[HSE06+BSE] tetragonal Zr3SiO8 (I-42m, No. 121): EB of the lowest-lying direct exciton = 0.887 eV, energy of the lowest optically active exciton = 5.320 eV, refractive index at 589 nm including excitonic effects = 2.126
[HSE06+BSE] thortveitite-type Sc2Ge2O7, at 12 GPa: EB of the lowest-lying direct exciton = 0.893 eV, energy of the lowest optically active exciton = 5.851 eV, onset of the high-absorption region (α ≥ 10/μm) = 5.842 eV, optical reflectance for 589 nm light = 11.09 %, real refractive index (589 nm) = 1.999 [lab value: Sc2Ge2O7 (C2/m) at ambient pressure: refractive index 1.847]
[HSE06+BSE] scheelite LuVO4 (remark: doubtful): EB of the lowest-lying direct exciton = 0.998 eV, energy of the lowest optically active exciton = 3.520 eV
[HSE06+BSE] trigonal PbMg2Cl6 (P-31m, No. 162), +3.38% shear strain between [1-100] and [11-20]: EB of the lowest-lying direct exciton = 0.868 eV, energy of the lowest optically active exciton = 4.388 eV, onset of the high-absorption region (α ≥ 10/μm) = 4.202 eV, optical reflectance for 589 nm light = 12.90 %, real refractive index (589 nm) = 2.121
[G0W0+BSE] tetragonal NaF5 (I41/amd, No. 141), at 10 GPa (remark: doubtful: the k-mesh, or the interpolation on it, may be too coarse): EB of the lowest-lying direct exciton = 0.381 eV, energy of the lowest optically active exciton = 1.731 eV, onset of the high-absorption region (α ≥ 10/μm) = 1.557 eV
[HSE06+BSE] triclinic C6H5FN2 (P-1, No. 2), at 3 GPa: EB of the lowest-lying direct exciton = 1.678 eV, energy of the lowest optically active exciton = 3.200 eV, refractive index at 589 nm including excitonic effects = 1.960
[HSE06+BSE] rhombohedral Na2AgTlF6 (R3, No. 146), -3% biaxial strain in the (11-20) plane: EB of the lowest-lying direct exciton = 1.111 eV
[HSE06+BSE] hexagonal PF3 (P63mc, No. 186), at 4 GPa: EB of the lowest-lying direct exciton = 2.027 eV, energy of the lowest optically active exciton = 5.575 eV, refractive index at 589 nm including excitonic effects = 1.624
[HSE06+BSE] C3H6O (P21/c), at 3 GPa: EB of the lowest-lying direct exciton = 2.821 eV, energy of the lowest optically active exciton = 4.072 eV
[HSE06+BSE] rhombohedral K2SrBe2F8 (R-3m, No. 166): EB of the lowest-lying direct exciton = 1.847 eV, energy of the lowest optically active exciton = 7.723 eV, refractive index at 589 nm including excitonic effects = 1.461
[G0W0+BSE] monoclinic ScCl3 (P21/c, No. 14), at 8 GPa: EB of the lowest-lying direct exciton = 0.681 eV, energy of the lowest optically active exciton = 4.467 eV, refractive index at 589 nm including excitonic effects = 2.240
[HSE06+BSE] triclinic C8H16N2O8S2 (P-1, No. 2), at 4.5 GPa: EB of the lowest-lying direct exciton = 2.149 eV
[HSE06+BSE] orthorhombic BaCdH4F8 (F222, No. 22): EB of the lowest-lying direct exciton = 1.784 eV, energy of the lowest optically active exciton = 6.289 eV, refractive index at 589 nm including excitonic effects = 1.491
[G0W0+BSE] monoclinic SnSi4O9 (C2, No. 5), at 6 GPa: EB of the lowest-lying direct exciton = 0.713 eV, energy of the lowest optically active exciton = 4.663 eV, refractive index at 589 nm including excitonic effects = 1.914
[HSE06+BSE] monoclinic Ca2Nb2O7 (C2/m, No. 12), +1% biaxial strain in the (001) plane: EB of the lowest-lying direct exciton = 1.631 eV, energy of the lowest optically active exciton = 4.303 eV, refractive index at 589 nm including excitonic effects = 1.975 [lab value: unstrained Ca2Nb2O7 (P21): refractive index 2.17 (single crystal, greatest principal value)]
[G0W0+BSE] double perovskite Sr2FeNbO6 (I4/m, No. 87) (remark: not the ground state): EB of the lowest-lying direct exciton = 0.507 eV, refractive index at 589 nm including excitonic effects = 2.342